DFT results

r2SCAN+rVV10 predicts that an m-Hf0.5Zr0.5O2 (-111) slab in vacuum (P21/c, 6 cation layers) (alternating Hf and Zr planes, bare slab, 2 Sc replacing Hf plus 1 O vacancy per 44 Å² in-plane cell, dopants in the topmost cation layer) (remark: not checked against measurements) has a Sc doping energy relative to bixbyite Sc2O3 as reactant and monoclinic HfO2 as product of 0.033 eV per Sc and a change in the vacuum level difference across the slab relative to the undoped slab (surface closer to the dopants minus surface farther away) of -0.82 eV.